Computed values

LDA predicts that SnGdO [P4/nmm, #129] has a near-Fermi-level density of states (DOS, window half-width ≈ 0.2 eV) of 0.230 states/eV per atom, a spin polarization around the Fermi energy of 0.61 % and a largest atomic spin magnetic moment of 6.851 Bohr magnetons. PBEsol predicts that ZnCd₂MgTe₄ [P4̄2m, #111] (remark: without LO-TO splitting) has a highest optical phonon frequency at Γ of 253 cm^-1. HSE06 gives Cd2Si2P3As [C2] a calculated min. direct gap of 1.911 eV. PBEsol gives V₄Ta₂CN₂ [C2, #5] an E_f of -0.89 eV/atom. TM gives CaB₂GeO₆ [R3̄, #148] (remark: doubtful) a me* of 1.33 mₑ. MACE-MPA-0 (machine-learned potential) gives Sn₂Ge₇Si [P1, #1] a bulk elastic modulus of 62 GPa. EAM (force field) gives Ni7Ag [Fm-3m] a cell volume per atom of 11.8 Å³ per atom. PET-OMat-S (machine-learned potential) gives Rh6ZnAgGa4 [I4/mmm] a cell volume per atom of 14.3 Å³ per atom. r2SCAN gives B2 InPd (+2% biaxial strain in the (111) plane, other dimensions held) a calculated energy gap of 0.00 eV. In experiments on unstrained InPd (B2, Pm-3m), the band gap is 0 eV (a metal, no gap). r2SCAN gives InZnSr [C2/m, #12] an a-axis length of 11.40 Å, a lattice parameter b of 4.799 Å, a lattice constant c of 8.380 Å, a mass per unit volume of 5.585 g/cm3, a mean nearest-neighbor separation of 2.948 Å and a mean interatomic distance between strontium and its 16 nearest neighbouring atoms of 3.626 Å. r2SCAN+D3(BJ) gives Zn₃MgSe₃Te [Amm2, #38] (remark: doubtful: it includes the strain energy of another functional's geometry) an E_f of -0.89 eV/atom. PBEsol gives NaAgZnSnS4 [I-4] (remark: doubtful) a total (electronic + ionic) dielectric constant of 9.2. EAM (force field) gives Al₃CuTi₂ [R3̄m, #166] (+2.25% biaxial strain in the (11-20) plane) (remark: doubtful: it relaxed to a cell whose proportions differ from the given one's by over 8%; without LO-TO splitting) a highest optical phonon frequency at Γ of 424 cm^-1. r2SCAN gives ZnRbSb [P6₃/mmc, #194] a calculated energy gap of 0.89 eV. HSE06 predicts that Li4CuNF2 [Immm] has a calculated min. direct gap of 2.570 eV. PBEsol predicts that WCoPt [Imm2] (+1% uniaxial strain along [010]) has a calculated energy gap of 0.00 eV.